First-principles data

compound; space group; case; functional; remark; result
amorphous ZrSiO4; -; reaction Zr-O + NH3 → Zr-NH2 + H-O of one molecule with one Zr-O bond, at one 1.93 Å bond picked for a low transition state and for a low product, with the attacked Zr bonded to 7 O, and the leaving O to 2 Zr at an angle of 116° to the bond; PBE0-D3(BJ) on r2SCAN+rVV10 geometries; "a learned potential made the glass; the attacked bond doesn't fully break"; "theoretical Eg(Γ) at the transition state 6.05 eV; theoretical cell bandgap at the Γ point after the reaction 6.01 eV"
oxidative attack of aqueous HO2⁻ on the Si–H bond of SiH(OH)2-H; -; 3 further explicit waters, etchant at 1 mol/L, multistep oxidation; ωB97M-V/SMD//B3LYP-D4; "this method missed its lab check; probably too high, as this functional overestimates saddles with a long O-O bond"; "Gibbs free energy barrier at 25 °C (largest rise from the reactants or any preceding minimum) 65.1 kJ mol⁻¹; log10 of the per-bond transition state theory rate in s⁻¹ at 25 °C in 1 M etchant 1.4; log_10 of the second-order transition-state theory rate constant per bond in M⁻¹ s⁻¹ (25 °C, dilute limit) 3.4"
(10-10) face of beta-Si3N4 carrying 4.5 NH2 sites and 4.5 NH sites per nm²; -; "band of the rock of CH3 bonded to Si (mixed with the antisymmetric Si-C stretch of CH3 bonded to Si; motion of the slab's own bonds; the 3rd highest in wavenumber of 3 such; 2 modes per cell) at the reacting site after the step N-H* + SiMe3(NMe2) → N-SiMe3* + HNMe2, 1.3 nm² cell"; PBEsol; "not checked against measurements; the product may have lower forms; less sure, as it couples to atoms that were held; rough, from few k-points"; in-plane IR intensity per cell (x + y) 130 km/mol
B3 AlP; -; B_i, charge +1, no free-carrier scattering; HSE06 (partly with r2SCAN force constants) + T-matrix and Boltzmann transport; "the same calculation in r2SCAN missed its lab check on dopants that give free carriers; the defect's scattering is probably a little low; from a small supercell, whose images affect the defect strongly"; "lattice thermal conductivity (LTC) with 1 × 10^17 defects/cm^3 at room temperature 105 W/m·K; phonon heat conductivity for 1 × 10¹⁸ defects per cubic centimetre at room temperature 102 W/m·K; lattice thermal conductivity (LTC) with 1 × 10^19 defects/cm^3 at room temperature 86.2 W/m·K; lattice heat conductivity for 1 × 10²⁰ defects per cubic centimetre at room temperature 47.5 W/m·K; lattice part of the thermal conductivity at room temperature with 1 × 10²¹ defects per cm³ 17.4 W/m·K"
the reaction SiBr3CH3* → SiBr2CH3* + Br* on Si-terminated hexagonal MoSi2(10-11); -; -; r2SCAN+rVV10//rev-vdW-DF2; "not checked against measurements; the surface itself rearranges"; energy change of the surface reaction, each species adsorbed on its own -1.03 eV
rocksalt-structured Zn0.67Mg0.33O with substitutional In (4.17% of cation sites) and charge-compensating cation vacancies (2.08% of cation sites); -; stress-free, one quasi-random Zn29Mg16In2O48 cell; r2SCAN+rVV10; -; cell volume per cation 19.22 Å3
ferroelectric Pca2_1 Hf0.5Zr0.5O2(001) film sandwiched between Mo(110) electrodes under short-circuit conditions; -; 8 cation planes thick, ordered alloy, bcc Mo strained to fit the film, single domain, polarization counted from cubic fluorite, with In in place of all the outermost cations and 1/2 O removed for each outermost cation at its top interface; RPBE on r2SCAN+rVV10 geometries; "not checked against measurements; an interface reacted"; "interface-averaged electron Schottky barrier in the up-polarized state minus that in the down-polarized state -0.32 eV; ΔE (Pup state minus P_down state) -1.02 J m⁻²"
ordered Hf0.5Zr0.5O2; Pc; Ga_Hf-V_O complex, polar orthorhombic phase, Hf and Zr in alternate (001) planes, charge -3, on the O site with 2 Hf at 2.04 to 2.14 Å and 1 Zr at 2.17 Å, atom: Hf with 6 O at 2.06 to 2.40 Å and 1 Ga at 2.81 Å, 2.1 Å from the defect; PBEsol ΔSCF on r2SCAN geometries; "such values missed their lab check, which had only other elements; the frozen core may make Hf's shifts 10 to 20% too large"; ΔEB(Hf 4f) relative to the perfect crystal -1.25 eV
BAs (space group F-43m) doped with Be to 1.1×10²¹ cm⁻³ (3.12% substitution of B); -; periodic array of neutral dopants, at the undoped r2SCAN lattice, no spin-orbit coupling; TASK on r2SCAN geometries; not checked against measurements; ratio of free-hole concentration to dopant concentration 1
Co; Fm-3m; step along [011] on the (100) surface, unreconstructed, one layer high, from the vicinal (5 -1 1) surface with terraces 6.1 Å wide, for the Co atom with 10 neighbours within 2.94 Å; PBEsol; -; "outward displacement from the bulk position normal to the vicinal surface 0.04 Å; mean bond strain with respect to the bulk crystal -0.3 %; occupied d-band center relative to the Fermi level -2.16 eV; atomic magnetic moment 1.68 Bohr magnetons"
In-Ga-Zn oxide (amorphous, 1:1:4 metal atomic ratio); -; "O atom (bonded to 1 In and 3 Zn; 3.69 Å from the defect) at interstitial H (charge -1; as a hydroxyl; nearest metals Zn at 2.3 Å, Zn at 2.7 Å, Zn at 2.7 Å, Ga at 2.8 Å and In at 2.8 Å)"; LAK on r2SCAN geometries; "such values missed their lab check; a learned potential made the glass; metals trap two of the electrons, and in HSE06 such forms are almost never as stable as charge +1; includes a lasting rearrangement of the glass"; ¹⁷O quadrupolar coupling constant C_Q -1.98 MHz
rs-ZnO with 4.17 cation% Li and 4.17 cation% Al; -; stress-free, one quasi-random Zn44Li2Al2O48 cell; r2SCAN+rVV10; -; "ECN(O) 5.8; mean bond distance of O to its bonded neighbours 2.111 Å"
AlSc; Pm-3m; O_i-V_Sc complex; RPBE; not checked against measurements; "ΔEf relative to the most stable O site (Sc-rich limit set by E_f = 0 for a native defect) 1.11 eV; ΔEf relative to the most stable O site (Al-rich limit set by E_f = 0 for a native defect) 0.09 eV; relative formation energy of O (most stable site = 0) at chemical potentials midway between the two limits 0.51 eV"
ordered Ga0.875Al0.125As; F-43m; Ag_Al, an ordered alloy; r2SCAN; -; "r_min(Ag–As), charge state q = -1 2.51 Å; magnitude of the Ag displacement from its lattice site for defect charge -1 0.05 Å; r_min(Ag–As), charge state q = -2 2.49 Å; magnitude of the Ag displacement from its lattice site for defect charge -2 0.02 Å"
gaseous MnSn(CO)5Cl3; -; from the crystal with space group P21/c, 8 formula units per primitive cell; rev-vdW-DF2; -; "total dipole moment μ_tot 4.86 D; average length of the Sn–Cl bonds 2.355 Å; average length of the Mn–C bonds 1.842 Å; average length of the Mn–Sn bonds 2.619 Å"
amorphous Ga-Zn mixed oxide with a molar Ga-to-Zn ratio of 2:1; -; Zn atom (bonded to 4 O at 1.88 to 2.01 Å), defect-free, quenched sample 7; LAK on r2SCAN geometries; "such values missed their lab check; a learned potential made the glass"; C_Q (e²qQ/h) of ⁶⁷Zn -27.3 MHz
ZrO2:Ba (6.25 cat%) in the monoclinic P21/c phase with compensating V_O on 3.12% of sites; -; clamped to the polar phase's (001) plane at +2% biaxial strain, in its own lowest orientation, one quasi-random Zr30Ba2O62 cell; r2SCAN+rVV10; not checked against measurements; energy above the polar Pca2_1 film -19.9 meV per formula unit
aqueous cleavage of the Ti-N bond of Ti(OOH)(OH)2-NHTi(OH)3 (a cluster model of titanium nitride in peroxide) by H2O2 (keeping its O-O bond); -; 3 further explicit waters, etchant at 1 mol/L, a path on which the metal first binds the new group; PBE0-D3(BJ)/SMD//B3LYP-D4; "this method missed its lab check; in ωB97M-V/SMD it lies below a neighboring minimum, so is no barrier from that side; includes the metal's uptake of water; the metal may hold too few waters; forms with a further bridge, which can be much lower, were left out"; Gibbs free energy of the second transition state (H transfer) relative to the separated reactants at 25 °C 5.4 kJ mol⁻¹
In-Ga-Zn oxide (amorphous, 2:1:3 metal atomic ratio); -; "O atom (bonded to 3 In; to 3 In and 1 Zn without the defect; 3.31 Å from the defect) at an O vacancy (charge +2; the missing O was bonded to 3 In and 1 Zn; nearest metals Zn at 2.1 Å, In at 2.2 Å, In at 2.4 Å, In at 2.6 Å and In at 3.5 Å)"; r2SCAN; "such values missed their lab check; a learned potential made the glass; includes a lasting rearrangement of the glass"; "¹⁷O quadrupolar coupling constant C_Q 4.39 MHz; EFG asymmetry parameter η 0.48"
TaSi2(10-12) surface reaction Si2Cl6* → SiCl2SiCl3* + Cl* (Si-terminated slab, 11.8 at./nm² of preadsorbed Si); -; 1.53 nm² cell; r2SCAN+rVV10//rev-vdW-DF2; the same calculation in rev-vdW-DF2 missed its lab check on clean surfaces' barriers; "activation barrier relative to the adsorbed reactant 0.77 eV; transition-state level on the energy profile, with the gas-phase reactant as zero 0.10 eV; ΔΔE_TS (covered − clean, each vs. gas phase) 0.23 eV"
pristine C54 TiSi2(001); -; "N atom (in C9H24N3Ti; bonded to 2 C and Ti, and to Ti of the surface) of reacted Ti(NEtMe)4 (split into C9H24N3Ti (on Si and Ti) and C3H8N (on Ti)), coverage 0.64 per nm²"; r2SCAN ΔSCF on r2SCAN+rVV10 geometries; "its lab check passed, but had no case like this; the thin slab distorts; the surface is metastable, as it has a lower form; other products may be lower"; BE(N 1s) relative to the Fermi edge with single-line experimental calibration 398.28 eV
h-BN; P63/mmc; Mg on B's site next to a vacancy of N, at the measured lattice, charge -1, spin 1/2, about Cs symmetry, nucleus: Mg with 3 N at 1.91 to 2.34 Å, part of the defect, 2.36 Å from the atom with the most spin; DD-PBE0 on HSE06 geometries; the isotropic part lacks core polarization; "²⁵Mg Fermi contact term a_iso -30.3 MHz; b(²⁵Mg) = (A∥ − a)/2 -1.74 MHz"
gallium at the coincidence-lattice interface of molybdenum (110) with the titanium-terminated (111) face of TiN; -; one solute atom per 0.98 nm², matched at 14:13 surface cells, rotated by 0.8°, TiN strained by 0.2% and -2.7%; RPBE; "not checked against measurements; an idealized interface, with no sites tried inside the TiN"; energy change on moving the solute from a substitutional site in bulk Mo to the most stable segregation site -0.39 eV
AlP (space group F-43m) doped with 3.8×10²⁰ cm⁻³ Sn occupying 1.56% of the Al sublattice; -; periodic array of neutral dopants, at the undoped r2SCAN lattice, no spin-orbit coupling; r2SCAN; not checked against measurements; EF − EC 0.225 eV